First-principles data

When PbS (Fm-3m) is measured, the shear modulus is 33 GPa (cubic, 293 K, polycrystal average from single-crystal data) and the Young's modulus is 84 GPa (cubic, polycrystal, 293 K, isotropic average from single-crystal data). According to r²SCAN, galena (PbS) has a shear elastic modulus of 32.1 GPa and an E-modulus of 81 GPa.

According to PBE, full-Heusler Ru2TiSi has a shear elastic modulus of 131.8 GPa and an E-modulus of 336 GPa.

At the r²SCAN level, CrFeBe4 (space group P-3m1) shows a shear elastic modulus of 163 GPa and an E-modulus of 347 GPa.

At the r²SCAN level, NaLaO2 (space group I4_1/amd) shows a shear elastic modulus of 36 GPa and an E-modulus of 94 GPa.

According to PBE, NbMoBC (space group Cmcm) has a shear elastic modulus of 196 GPa and an E-modulus of 483 GPa.

According to r²SCAN, Sc4In2TeO12 (space group P1) has a shear elastic modulus of 77 GPa and an E-modulus of 201 GPa.

According to r²SCAN, NaLiHgO2 (space group P4/nmm) has a shear elastic modulus of 19 GPa and an E-modulus of 51 GPa.

According to r2SCAN+rVV10, Bi8B27O36F9 (space group P1) has a shear elastic modulus of 26 GPa and an E-modulus of 64 GPa.

According to r²SCAN, Fe2WO6 (space group Pbcn) has a shear elastic modulus of 73 GPa and an E-modulus of 195 GPa.

At the r2SCAN+U level, NiB2O4 (space group C2) shows a shear elastic modulus of 119 GPa and an E-modulus of 298 GPa.

At the r²SCAN level, YbZnPb (space group P6_3mc) shows a shear elastic modulus of 33.6 GPa and an E-modulus of 83 GPa.

At the r²SCAN level, half-Heusler LiAlGe shows a shear elastic modulus of 59 GPa and an E-modulus of 134 GPa.

At the PBE level, Cr5CoB4 (space group P4/m) shows a shear elastic modulus of 192 GPa and an E-modulus of 473 GPa.

At the r2SCAN+rVV10 level, YRhSn (space group P-62m) shows a shear elastic modulus of 46 GPa and an E-modulus of 122 GPa.

At the r²SCAN level, U2WOs2 (space group Cmcm) (NM calculation) shows a shear elastic modulus of 95 GPa and an E-modulus of 250 GPa.

At the PBE level, CaCo2B2 (space group Fddd) shows a shear elastic modulus of 68.9 GPa and an E-modulus of 179 GPa.